non-crystalline In–Ga–Zn oxide with [In]:[Ga]:[Zn] = 2:1:3, Ga atom (neighbours O at 1.86, 1.89, 1.89 and 1.93 Å; H at 1.82 Å; nearest metal Zn at 2.87 Å; 1.82 Å from the defect) at an O vacancy with two H 3.6 and 3.9 Å away (charge +2; as one H on metal and a hydroxyl; the missing O was bonded to 1 In and 3 Zn; the metals nearest to the vacant site are Zn at 1.7 Å, Zn at 2.2 Å, Zn at 2.2 Å, In at 2.5 Å and Zn at 3.0 Å) by r2SCAN ΔSCF (remark: not checked against measurements; a learned potential made the glass; without the cell's charged background, about 0.2 eV higher per unit of positive charge) => core-level Ga 2p binding-energy shift (relative to its element's mean in the defect-free film) -0.05 eV
Al(CH3)2Cl adsorbate on the Al-terminated (100) surface of RuAl precovered with 3.1 C₅H₅ per nm², cell cross-section 1.61 nm^2 by r2SCAN+rVV10//rev-vdW-DF2 (remark: the same calculation in rev-vdW-DF2 missed its lab check on clean surfaces; the clean surface's cell may differ in width; it binds differently on the clean surface) => change in adsorption energy from the clean surface (positive if weaker) 0.95 eV
reaction Si(CH3)3(N(CH3)2) + HBr → SiBr(CH3)3 + HN(CH3)2 in the gas phase by PW6B95-D3(BJ)//ωB97X-D3(BJ) => reaction enthalpy at 298 K -55.3 kJ/mol
Mg_Al substitution in the TiN(001)/amorphous Al2O3/TiN(001) sandwich containing 5.2 extra O per nm², 2.4 Å from the outermost electrode layer at interface 1, site with 1 N + 5 O nearest neighbours, areal density 8.6×10¹³ cm⁻² by LAK (remark: one site in one model) => number of Bader electrons that the electrode gains from the defect -0.40, Bader charge of the Mg atom 1.76 e
rhombohedral Bi2Te3 [R-3m, rhombohedral], Mo interstitial defect (Mo_i) by HSE06 (remark: a lower state may be missing; a further charge may be stable; this method missed its lab check) => highest stable charge 3 e, lowest stable charge 0.00 e
non-crystalline In–Ga–Zn oxide with [In]:[Ga]:[Zn] = 10:1:1, Ga atom (bonded to 6 O; to 5 O without the defect; 2.84 Å from the defect) at interstitial H (charge -1; as a hydroxyl; nearest metals In at 2.5 Å, In at 2.7 Å, In at 2.8 Å, Ga at 2.8 Å and Ga at 2.9 Å) by r2SCAN (remark: such values missed their lab check; a learned potential made the glass; it may ionize in a larger cell; metals trap two of the electrons, and in HSE06 such forms are almost never as stable as charge +1) => quadrupole coupling C_Q of ⁷¹Ga 19.1 MHz, field-gradient asymmetry η 0.54
amorphous In-Ga-Zn oxide (In:Ga:Zn = 2:1:1), O atom (bonded to 1 In and 2 Ga; 3.15 Å from the defect) at an O vacancy with one H 3.4 Å away (charge -1; as H on metal; the missing O was bonded to 3 In and 1 Zn; the metals nearest to the vacant site are Ga at 1.6 Å, In at 1.7 Å, In at 2.4 Å, Zn at 3.0 Å and In at 3.6 Å) by HSE06 on r2SCAN geometries (remark: such values missed their lab check; a learned potential made the glass; metals trap two of the electrons, and in HSE06 such forms are almost never as stable as charge +1; the sign means little, as η is near 1) => quadrupole coupling C_Q of ¹⁷O -5.01 MHz
Pd2Si [P-62m, hexagonal], dissolved Ta, rich limits from the elemental reference phases or the onset of spontaneous vacancy formation, neglecting secondary compound phases by r2SCAN (remark: this method missed its lab check) => equilibrium activation energy of diffusion by Pd vacancies, from its most stable site (Pd-rich) 4.55 eV, equilibrium activation energy of diffusion by Pd vacancies, from its most stable site (Si-rich) 2.09 eV
step cyclo[CH(CH3)CH2CH2CH2CH2]* → cyclo[C(CH3)CH2CH2CH2CH2]* + H* on silicon-terminated HfSi(210) (axes b < c < a) by harmonic transition-state theory on rev-vdW-DF2 (remark: this method missed its lab check on barriers) => log10 of the forward rate constant in s⁻¹ (200 °C) 2.7, log10 of the forward rate constant in s⁻¹ (300 °C) 4.3, log10 of the forward rate constant in s⁻¹ (400 °C) 5.5, log10 of the backward rate constant in s⁻¹ (300 °C, per site at unit coverages) 9.0, log10 of the reaction probability per collision from the gas (300 °C) -6.9
AlN [F-43m, cubic], under (111)[-1-12] shear, all other stress components relaxed by r2SCAN (remark: past the first instability in r2SCAN) => true shear stress (at 21% shear strain) 27.0 GPa, true shear stress (at 24.5% shear strain) 31.1 GPa, true shear stress (at 28% shear strain) 34.4 GPa, true shear stress (at 31.5% shear strain) 36.6 GPa, true shear stress (at 35% shear strain) 37.4 GPa, true shear stress (at 38.5% shear strain) 36.8 GPa
aqueous [La(C3H3O4)(H2O)8]²⁺ ion, tricapped trigonal prismatic, singlet, ligand bound by 1 carboxyl O, protonated at carboxyl O; ligand, in any protonation state: malonate by B3LYP-D4/C-PCM with no outer waters => O-H bond length of the most positive H 0.977 Å, zero-point energy 674.0 kJ/mol, coordination number of La 9
fully strained Si0.5Ge0.5 on Si(001), Ge atom (bonded to 3 Si at 2.42 to 2.49 Å; 2.0 Å from the defect's centre; 0.8 Å into the Si0.5Ge0.5 from the interface) at a Si vacancy (charge -1; spin moment 1 μB; 2.1 Å into the Si0.5Ge0.5 from the interface) in a stack by PBEsol ΔSCF on HSE06 geometries (remark: atoms' shifts narrowly missed their lab check; one small model of the interface) => initial-state part of the Ge 2p shift (relative to the same atom without the defect) -0.60 eV, final-state (screening) part of the Ge 2p shift (relative to the same atom without the defect) -0.20 eV
the reaction SiH3CH3* → CH3* + SiH3* on Si-terminated tetragonal WSi2(112) precovered with 8.0 Cl per nm², 1.24 nm² cell by harmonic transition-state theory on rev-vdW-DF2 (remark: this method missed its lab check on clean surfaces' barriers; the layer has a lower arrangement that the search missed; the surface itself rearranges; counts from the reactant's rearranged layer; the top may be too high, as its layer is in a higher form than the reactant's; may include a further rebuilding of the surface; only an estimate, as no saddle converged) => log10 of the reaction probability per collision from the gas (300 °C, if the layer doesn't block it) -29.4
amorphous In-Ga-Zn oxide (In:Ga:Zn = 1:1:2), Zn atom (neighbours O at 1.92, 1.96, 2.06 and 2.09 Å; nearest metal Zn at 2.95 Å; 2.49 Å from the defect) at interstitial H (charge +1; as a hydroxyl; nearest metals Zn at 2.4 Å, Zn at 2.4 Å, Zn at 2.5 Å, In at 2.7 Å and Zn at 2.8 Å) by LAK ΔSCF on r2SCAN geometries (remark: not checked against measurements; a learned potential made the glass; includes a lasting rearrangement of the glass; without the cell's charged background, about 0.2 eV higher per unit of positive charge) => core-level Zn 2p binding-energy shift (relative to its element's mean in the defect-free film) 0.12 eV
the reaction H2O* → OH* + H* on Ru(10-15) precovered with 1.2 dmbd per nm², 1.69 nm² cell, dmbd: 2,3-dimethylbutadiene by r2SCAN+rVV10//rev-vdW-DF2 (remark: the same calculation in rev-vdW-DF2 missed its lab check on clean surfaces' barriers; the clean surface's cell may differ in width) => energy of the transition state less that on the clean surface, both relative to the gas 0.00 eV
bare Co(0001), O atom (in ClMoO2; bonded to Mo, and to Co of the surface) of the adsorbed product of the step MoO2Cl2 → MoO2Cl* + Cl*, coverage 1.19 per nm² by r2SCAN+rVV10 (remark: the product may have lower forms) => bond length O-Mo 1.75 Å, bond length O-Co (to the surface) 2.02 Å, height above the adsorbate-free surface's top heavy atom 2.2 Å
N(CH3)2 ligand loss, Al(N(CH3)2)2(C5H5)(ads) → Al(N(CH3)2)(C5H5)(ads) + N(CH3)2(ads), on the Al-terminated Ni2Al3(10-11) surface by rev-vdW-DF2 (remark: this method missed its lab check; an adsorbate's ring lies on the surface, and has nearly left its metal) => activation barrier from the adsorbed reactant 0.96 eV
a-Ga-Zn-O (cation ratio Ga:Zn = 1:1), O atom (neighbours Ga at 1.86 Å (which has 4 O), Ga at 1.93 Å (4 O), Ga at 1.97 Å (4 O); 1.86 Å from the defect) at an O vacancy (charge +2; the missing O was bonded to 2 Ga and 1 Zn; nearest metals Ga at 2.0 Å, Ga at 2.4 Å, Zn at 2.7 Å, Ga at 3.5 Å and Ga at 3.7 Å) by LAK ΔSCF on r2SCAN geometries (remark: not checked against measurements; a learned potential made the glass; without the cell's charged background, about 0.2 eV higher per unit of positive charge) => core-level O 1s binding-energy shift (relative to its element's mean in the defect-free film) 0.91 eV
Mg substituting for one Sc atom at a depth of 4.8 Å in Sc-terminated ScSi(010), lattice constants c < a < b by rev-vdW-DF2 (remark: this method missed its lab check on pure metals; run without spin, though it may be magnetic) => substitution energy (Mg taken from solid Mg, Sc returned to solid Sc) 1.74 eV
hydroxylated monoclinic HfO2(001), with 7.6 bridging OH per nm², then modified (OH replaced by F: 5.7 per nm²), recoil ejection of Hf from the surface, kick along the outward normal to the Hf atom, which has 4 Hf-O and 2 Hf-F bonds to the surface and lies 1.16 Å below the highest atom, 1.06 nm² cell at 0 K, one trajectory after a recoil of 21.52 eV, the departing fragment being the kicked atoms with any ligands that hung on them, less any that have broken away by r2SCAN molecular dynamics (remark: may be off, as the trajectory didn't conserve energy well) => rise of the departing fragment (at 281.5 fs) 6.51 Å, rise of the departing fragment (at 310 fs) 7.02 Å, rise of the departing fragment (at 334 fs) 7.53 Å
non-crystalline In–Ga–Zn oxide with [In]:[Ga]:[Zn] = 4:1:1, H atom (of a hydroxyl; nearest O at 0.980 and 1.96 Å; its O has Ga at 1.92 Å (which has 5 O), In at 2.08 Å (5 O)) at interstitial H (charge +1; as a hydroxyl; nearest metals Zn at 2.3 Å, Ga at 2.5 Å, In at 2.6 Å, In at 3.4 Å and In at 3.4 Å) by r2SCAN (remark: such values missed their lab check, which had only other elements; a learned potential made the glass; includes a lasting rearrangement of the glass) => quadrupole coupling C_Q of ²H 0.244 MHz, field-gradient asymmetry η 0.09
non-crystalline In–Ga–Zn oxide with [In]:[Ga]:[Zn] = 5:1:3, Zn atom (neighbours O at 1.90, 2.03, 2.06 and 2.20 Å; H at 1.73 Å; nearest metal Zn at 2.93 Å; 1.73 Å from the defect) at interstitial H (charge -1; as H on metal; nearest metals Zn at 1.7 Å, Zn at 1.9 Å, In at 2.3 Å, Ga at 2.4 Å and Zn at 3.1 Å) by r2SCAN ΔSCF (remark: not checked against measurements; a learned potential made the glass; usually not the lowest form at this charge; without the cell's charged background, about 0.2 eV higher per unit of positive charge) => core-level Zn 2p binding-energy shift (relative to its element's mean in the defect-free film) 0.10 eV
strontium-doped HfO2 in the polar Pca2_1 phase, Sr on 6.25% of cation sites with compensating V_O on 3.12% of O sites, (111) epitaxial film, biaxial strain of +2%, alloy modelled by one Hf30Sr2O62 SQS, spatially uniform switching where the spacer layers turn polar and the polar layers turn into spacers by LDA (remark: not checked against measurements; the polar phase is strongly distorted) => switching barrier 51.8 meV per formula unit, energy of the reversed state relative to the start, with the dopants left in place 40.4 meV per formula unit, spontaneous polarization (half the charge switched along c) 34.0 μC/cm²
4H-SiC, As on the Si site complexed with Sc on the Si site (As_Si–Sc_Si), Si_h–Si_k site pair, M(q = +1) = 1 μ_B, M(q = 0) = 0 μ_B by HSE06 (remark: such values missed their lab check) => relaxation energy (charge +1, from the geometry of charge 0) 0.35 eV, Huang Rhys factor (charge +1, from the geometry of charge 0) 6.3, effective phonon energy (charge +1, along the +1/0 configuration coordinate) 47 meV, relaxation energy (charge 0, from the geometry of charge +1) 0.44 eV, Huang Rhys factor (charge 0, from the geometry of charge +1) 7.7, effective phonon energy (charge 0, along the +1/0 configuration coordinate) 50 meV
Cu on In's site near the interface of amorphous HfO2 on amorphous In2O3, 3.2 Å into the amorphous In2O3 from interface 1 by HISS (remark: one site in one model; includes a wider rearrangement of the stack; involves a charge at which the stack's own anions bond to each other) => transition level above valence band of amorphous In2O3 (+3/+2) 1.39 eV, transition level above valence band of amorphous In2O3 (+2/+1) 1.60 eV
a free-standing (101) film of 6 cation layers cut from tetragonal (P42/nmc) HfO2, indexed on a 3.6 × 3.6 × 5.2 Å cell, bare, doped with 1 Zr for Hf per 45 Å² cell, dopants in the second cation layer by r2SCAN+rVV10 (remark: not checked against measurements; the doped film is only metastable) => mean change on doping in the bond vectors of cation layer 1 (counted from the face near the dopants) 0.01 Å, mean change on doping in the bond vectors of cation layer 2 (counted from the face near the dopants) 0.01 Å, mean change on doping in the bond vectors of cation layer 3 (counted from the face near the dopants) 0.01 Å, mean change on doping in the bond vectors of cation layer 4 (counted from the face near the dopants) 0.01 Å, mean change on doping in the bond vectors of cation layer 5 (counted from the face near the dopants) 0.01 Å, mean change on doping in the bond vectors of cation layer 6 (counted from the face near the dopants) 0.01 Å
polar Pca2₁ Hf0.5Zr0.5O2 with anion-site N at 3.12% and charge-compensating O vacancies at 1.56% of the O sites, film orientation (111), 0% biaxial strain, single quasi-random Hf16Zr16O61N2 supercell, lowest unconstrained path located for switching 32 formula units by r2SCAN+rVV10 => volume per cation site (at the transition state) 33.70 Å³, calculated band gap (at the transition state) 3.9 eV
cristobalite-like GeSe2 [I-42d, tetragonal], Ta interstitial defect (Ta_i) by G0W0 from r2SCAN + r2SCAN+rVV10 relaxation energies (remark: a lower state may be missing; spin-orbit coupling matters here, and is left out; less sure for a partly filled d or f shell; a charge may not be stable; not converged with the cell's size; not checked against measurements) => transition level above valence band (+2/+1) 1.12 eV, transition level above valence band (+1/0) 1.35 eV, transition level above valence band (-2/-3) 2.44 eV
H-covered Si(110) with one adatom bound to each topmost Si, etch step (*Si)SiCl3 → *SiCl + SiCl2(g) (SiCl2 leaving; once the site has reacted with 2 HCl), supercell cross-section 1.25 nm² by HSE06-D3(BJ)//r2SCAN+rVV10 (remark: r2SCAN+rVV10 missed its lab check on desorption; may include the relief of strain in an etched pit; other bonds change too) => desorption energy of the gaseous product 0.52 eV
GaF3(01-12) (6-fold coordinated site), reaction Ga(HCOO)2* + F* + HCOOH(g) → Ga(HCOO)3* + HF(g) at a top Ga atom (originally bonded to 6 F), 2.01 nm^2 surface supercell by rev-vdW-DF2//r2SCAN+rVV10 (remark: not checked against measurements; a state may be metastable) => reaction energy of the ligand's uptake 0.09 eV
rutile (TiO2), Cr on the Ti site (Cr_Ti), charge 0, spin 1, about C2 symmetry, nucleus: O with 2 Ti at 1.93 to 1.96 Å and 1 Cr at 1.94 Å, 1.94 Å from the atom with the most spin, mean of 2 alike by r2SCAN on HSE06 geometries (remark: in a test radical the isotropic part was over 25% off the all-electron value) => isotropic ¹⁷O hyperfine coupling a 0.45 MHz, axial ¹⁷O hyperfine coupling b (A∥ = a + 2b) 1.41 MHz
gaseous Cr(CO)4(CNMe), name: tetracarbonyl(methyl isocyanide)chromium by r2SCAN-D4//ωB97X-D3(BJ) (remark: not checked against measurements) => adiabatic electron affinity 1.92 eV, anion vertical detachment energy 2.32 eV